Hf2PtS6 (space group P-3m1)
functional: rev-vdW-DF2
bulk modulus B: 42 GPa

tetragonal Ti4VIn3 (space group I4/mmm), under uniaxial strain of +1% in the [100] direction
functional: HSE
calculated bandgap energy: 0.00 eV

Cr6SnP (space group Pm-3)
functional: MS1
density of states within about 0.2 eV of the Fermi energy: 0.837 states/eV per atom

O1-NiO2 (space group P-3m1)
functional: HSE
calculated bandgap energy: 2.48 eV

BaSr3Pt4Te4 (space group C2/m), +1% uniaxial strain along [010]
functional: HISS
atomic volume: 26.9 A^3/atom

orthorhombic Ag2GeS3 (space group Cmc21), +0.8% equibiaxial strain in (100)
functional: SevenNet-l3i5 (machine-learned potential)
strain energy per atom: 0.522 meV atom⁻¹
average in-plane stress (tensile positive): 0.451 GPa

monoclinic ScO2 (space group C2/m)
functional: GGA-PBEsol
me*: 1.54 m0

tetragonal Zr5MoSi4 (space group P4/m)
functional: PET-OMAD-S (machine-learned potential)
min. optical phonon freq. at Γ (imag. as negative): 109.7 cm-1

cubic Nb (space group Fd-3m)
functional: HISS
bulk modulus B: 195 GPa
measured: Nb (bcc, Im-3m): bulk modulus = 170.3 GPa (polycrystal, 298 K)

monoclinic CrTi2Te4 (space group C2/m), ferromagnetic alignment
functional: GGA-PBEsol
net magnetization: 0.41 μB per atom

C6H11NO2 (space group Pna21), at 2 GPa
functional: r²SCAN+D3(BJ)
harmonic mean of the directional hole effective masses: 1.850 m0

K2SrCdSb2 (space group P-4m2)
functional: r²SCAN
atomic volume: 37.0 A^3/atom

tetragonal ordered Cd0.2Hg0.8Te (space group I-4)
functional: PET-OMAD-S (machine-learned potential)
min. optical phonon freq. at Γ (imag. as negative): 12.54 cm-1

tetragonal BaTiO3 (space group P4mm), -2.4% uniaxial strain along [110]
functional: GW (G0W0@PBE)
calculated bandgap energy: 3.40 eV
measured: unstrained BaTiO3 (P4mm): band gap = 3.4 eV (bulk)

trigonal BaAl2Mn2O8 (space group P-3)
functional: PBEsol+U
largest single-site spin moment (m_max): 2.968 Bohr magnetons

trigonal Pb3Nb2TiO9 (space group P-3m1), fixed Ba3Nb2TiO9 cell
functional: HSE
density of states within about 0.4 eV of the Fermi energy: 0.272 states/eV per atom